Calculated properties

Ru9Zn7Sb8 (space group Fm-3m, #225), neutral zinc monovacancy (V_Zn), Wyck. 4b, frac. coords. 0.5 0.5 0.5, Zn-rich environment / r²SCAN / defect formation energy 1.44 eV